First-principles data

titanium trialuminide (space group I4/mmm), Br diffusing interstitially, at rest Br takes a site of Al and pushes that atom out, at the highest saddle for diffusion in three dimensions, Br next to 4 Al and 2 Ti, host Al displaced off the lattice sites; r2SCAN; energy ħω of the lower of the two Br modes transverse to the diffusion path (frozen lattice) 19 meV; higher vibrational energy ħω of Br perpendicular to the migration path (host atoms fixed) 29 meV